compound, space group, case, functional, result
RbKZn2P2, "P-3m1, No. 164", -, optB86b-vdW, minimum optical phonon frequency ω_min at the Γ point (imaginary modes negative) 58.92 1/cm
Ta3AlB8, "P6/mmm, No. 191", -, DFT-HSE06, heat of formation -0.6 eV atom⁻¹
LaScF6, "Fm-3m, No. 225", -, DD-r²SCANH, computed E_gap 12.8 eV
delafossite YCuO2, R-3m, -2% uniaxial strain along [11-20], DFT-PBEsol, mean atomic volume 15 Å^3/atom